DFT results

BaSrTi2O6 [P4mm], N substituting for O (site 4 of 4), 8.33% N; r2SCAN; net spin moment of the cell: 1.001 μB; largest spin moment on one atom: 0.510 μB
Au₂Ti, (001)-cut slab, ~13 Å thick, outermost Au replaced by Hg; PBEsol; density of states within about 0.2 eV of the Fermi level: 0.721 states/eV per atom; largest spin moment on one atom: 0.465 μB
NbW6 [C2/m], (110) surface, 4.4 Å film; PBEsol; work function: 4.3 eV
AsGa₃InPSb₂ [Cm]; r2SCAN (remark: doubtful: it includes the strain energy of another functional's geometry); formation energy: -0.3 eV per atom
Ta2HfSi6 [C222]; PBEsol; density of states within about 0.2 eV of the Fermi level: 0.211 states/eV per atom
MnBi2Se2Te2 [R-3m], sheet, 2 layers; PBE+D3(BJ); largest spin moment on one atom: 4.149 μB
CGeSi₂(112̄0) slab [R3m], t_film = 5.0 Å; RPBE (remark: doubtful: it includes the strain energy of another functional's geometry); surface energy: 0.4 J/m²
ordered WS₁.₅Se₀.₅ [P6̄m2], point defect Ta_W (site 3 of 3), doped with 25% tantalum; PBE+D3(BJ) (remark: doubtful); net spin moment of the cell: 0.138 μB; largest spin moment on one atom: 0.063 μB